DFT results

crystal & space group & system & method & remark & result & observed \\
\hline
monoclinic NaScAl4 intermetallic & Pm & - & DFT (PBEsol) & - & electronic DOS in a window of about ±0.2 eV centered on the Fermi energy 0.491 states/eV per atom & - \\
HfRu2NiSi4 & Pm & -0.5% uniaxial strain along [001] & DFT (PBEsol) & - & electronic DOS in a window of about ±0.2 eV centered on the Fermi energy 0.326 states/eV per atom; E_strain 0.177 meV atom⁻¹; σ_uniaxial (tensile > 0) -0.735 GPa & - \\
trigonal vanadium diselenide (VSe2) & P-3m1 & - & PBE+D3(BJ) & - & electronic DOS in a window of about ±0.2 eV centered on the Fermi energy 0.617 states/eV per atom; spin polarization near the Fermi level -0.84 %; highest spin moment of any atom 0.531 μB & - \\
hexagonal Hf6MoGa2 intermetallic & P-62m & - & DFT (PBEsol) & - & electronic DOS in a window of about ±0.2 eV centered on the Fermi energy 0.836 states/eV per atom & - \\
tetragonal rhenium manganese indium carbide Re3Mn3In2C2 & P-4m2 & biaxially strained by -1.5% in the (001) plane & DFT (PBE) & not the ground state & electronic DOS in a window of about ±0.2 eV centered on the Fermi energy 0.772 states/eV per atom; spin polarization near the Fermi level -10.06 %; highest spin moment of any atom 2.153 μB & - \\
orthorhombic ruthenium palladium nickel silicide RuPd2Ni3Si3 & Amm2 & - & DFT (r2SCAN) & - & electronic DOS in a window of about ±0.2 eV centered on the Fermi energy 0.441 states/eV per atom & - \\
monoclinic NiCuAl intermetallic & Cm & uniaxial strain ε = +1.2% along [001] & DFT (PBE) & - & electronic DOS in a window of about ±0.2 eV centered on the Fermi energy 0.508 states/eV per atom; E_strain 0.523 meV atom⁻¹; σ_uniaxial (tensile > 0) 1.132 GPa & - \\
EuGe2-type calcium disilicide & - & - & DFT (PBE) & - & electronic DOS in a window of about ±0.2 eV centered on the Fermi energy 0.181 states/eV per atom & - \\
tetragonal lanthanum manganese gold silicide La2Mn3AuSi4 & P-4m2 & - & DFT (PBE) & - & electronic DOS in a window of about ±0.2 eV centered on the Fermi energy 0.697 states/eV per atom; spin polarization near the Fermi level -20.31 %; highest spin moment of any atom 2.980 μB & - \\
monoclinic GaAlNP & Pm & shear strain of +2.25% between the [010] and [100] directions & DFT (PBEsol) & - & electronic DOS in a window of about ±0.2 eV centered on the Fermi energy 0.079 states/eV per atom; E_strain 1.218 meV atom⁻¹; stress in shear 1.135 GPa & - \\
monoclinic titanium platinum silicide Ti3PtSi4 & Pm & biaxially strained by +3% in the (001) plane & DFT (r2SCAN) & - & electronic DOS in a window of about ±0.2 eV centered on the Fermi energy 0.639 states/eV per atom & - \\
hexagonal zinc telluride (ZnTe) & P6_3/mmc & - & DFT (PBE) & - & electronic DOS in a window of about ±0.2 eV centered on the Fermi energy 0.270 states/eV per atom; mean carrier speed at the Fermi energy 5.603 10⁵ m/s & - \\
isoferroplatinum (Pt3Fe) & - & - & PW91 & not the ground state & electronic DOS in a window of about ±0.2 eV centered on the Fermi energy 1.098 states/eV per atom; mean carrier speed at the Fermi energy 3.056 10⁵ m/s; spin polarization near the Fermi level -34.71 %; highest spin moment of any atom 3.251 μB & ordered moment 3.3 μB (for Fe) \\
trigonal RuNiCu intermetallic & P3m1 & - & DFT (PBEsol) & - & electronic DOS in a window of about ±0.2 eV centered on the Fermi energy 1.141 states/eV per atom; polarization-averaged intraband plasma energy 6.080 eV; unscreened plasma energy in the basal plane 6.468 eV; ħω_p,c 5.220 eV; orientation-averaged ρλ product 6.210 10⁻¹⁶ Ω m²; ρλ perpendicular to the c-axis 5.376 10⁻¹⁶ Ω m² & - \\
orthorhombic Ti2CdPb intermetallic & Pmmm & biaxially strained by -0.75% in the (001) plane & r²SCAN+rVV10 & - & electronic DOS in a window of about ±0.2 eV centered on the Fermi energy 0.705 states/eV per atom; mean carrier speed at the Fermi energy 3.405 10⁵ m/s; E_strain 1.365 meV atom⁻¹; average of the two in-plane principal stresses (tension taken as positive) -1.454 GPa & - \\
cubic CaSrHg2 intermetallic & Fm-3m & - & PBE+rVV10L & - & electronic DOS in a window of about ±0.2 eV centered on the Fermi energy 0.617 states/eV per atom; mean carrier speed at the Fermi energy 6.721 10⁵ m/s & - \\